Simulation summary

NdCuIn3 (space group I4mm); PET-OMat-S (machine-learned potential); mean atomic volume: 23.9 Å3/atom
SrPtCl6 (space group R-3m); r2SCAN+D3(BJ); mean atomic volume: 25.6 Å3/atom
Zr2Pd2InBi (space group I-42d); mBEEF; mean atomic volume: 21.7 Å3/atom
Cs2InBr4Cl (space group I4mm); PET-OMat-S (machine-learned potential); mean atomic volume: 43.5 Å3/atom
Ca2ScBiO6 (space group R-3); MACE-MPA-0 (machine-learned potential); mean atomic volume: 13.7 Å3/atom
Sr3CaS4 (space group P4/mmm); DFT (r2SCAN); mean atomic volume: 26.6 Å3/atom
La2Rh3Cd (space group R-3m); DFT (PBEsol); mean atomic volume: 19.5 Å3/atom
PbCdSTe (space group R3m); DFT (r2SCAN); mean atomic volume: 34.9 Å3/atom
HfZrSnSe6 (space group R-3), R-3 chemical order, 0% hetero-pairs; rev-vdW-DF2; mean atomic volume: 25.7 Å3/atom
CaTiCl6 (space group R-3); DFT (LDA); mean atomic volume: 22.8 Å3/atom
Rh5Ni2 (space group I4/mmm), under an applied pressure of 2 GPa; PET-OMat-S (machine-learned potential); mean atomic volume: 13.1 Å3/atom
Sc4SSe5 (space group C2/m); PET-OMAD-S (machine-learned potential); mean atomic volume: 22.7 Å3/atom